First-principles data

At the GGA-PBEsol level, Ti4BO in #10 shows a mean distance from the B site to its 6 nearest neighbours of 2.159 Å.